* LiS4 (C2): r2SCAN density 1.74 g/cm³, energy above competing phases 69 meV/atom, cohesive energy 3.06 eV/atom
* WMoB2 (Amm2), (015) surface: r2SCAN surface energy 2.9 J/m²
* Cs3 Ni1 O2 (P42/mnm, #136): PBE formation energy -0.9 eV per atom
* Br9 Cs2 In3 (R3m, #160): r2SCAN+rVV10 volume 34 Å³ per atom
* As1 Ni1 Sc1 (P63/mmc, #194), spin-paired calculation: r2SCAN calculated band gap 0.0 eV
* NaLi2F6 (C2/m): r2SCAN+rVV10 volume 11 Å³ per atom
* Ca1 O3 Re1 (Pnma, #62): PBEsol formation energy -2.1 eV per atom
* Cr1 Li4 O6 Sb1 (C2, #5): r2SCAN density 4.50 g/cm³, energy above competing phases -13 meV/atom, cohesive energy 4.62 eV/atom
* Co3 Mn5 Sb4 (R3m, #160): r2SCAN density 7.60 g/cm³, energy above competing phases 42 meV/atom, cohesive energy 3.53 eV/atom, states at Fermi level 0.36 per eV per atom
* F1 Fe1 Ni1 O2 (P-1, #2): r2SCAN+rVV10 formation energy -1.7 eV per atom
* Be8 Hf2 Ni9 (R-3m, #166): r2SCAN formation energy -0.3 eV per atom
* Br5 Cs3 Mn1 (Cmcm, #63): r2SCAN+rVV10 net magnetic moment 0.0 μB per atom